Computed values

1. Ga4HgInSe8 in P-42m: r2SCAN+rVV10 calculated band gap 0.00 eV
2. silica (SiO2) in P6222, +1.6% uniaxial strain along [0001]: DFT-LDA calculated band gap 5.40 eV [lab value: unstrained SiO2 (amorphous, fused silica): band gap 9.0 eV (298 K)]
3. YLiO2 in P63/mmc: DFT-LDA calculated band gap 3.34 eV
4. Y2FeC in Immm: PBEsol+DMFT calculated band gap 0.00 eV
5. InSr in Pm-3m: hybrid DFT (HSE06) calculated band gap 0.00 eV
6. K2NiO4Pb in P2/m, no spin: WC calculated band gap 0.00 eV
7. disilicon dinitride oxide (Si2N2O) in Cmc21, +3.6% shear strain between [100] and [001]: M08-HX calculated band gap 8.25 eV
8. O3Sr2Zn in P-3m1: hybrid DFT (HSE06) calculated band gap 3.95 eV